Simulation summary

When HfSn2SiO8 (#2) is calculated with WC (remark: doubtful: it includes the strain energy of another functional's geometry), the energy of mixing from Sn3SiO8 and Hf3SiO8 in the R-3 structure is -6.064 meV/atom.